| Compound | Symmetry | Functional | Modulus of rigidity [GPa] | Young's modulus [GPa] |
|---|---|---|---|---|
| orthorhombic LuSnGe | Cmcm, orthorhombic | r2SCAN | 47.2 | 117 |
| LuBeSn | P63/mmc | r2SCAN | 59.7 | 144 |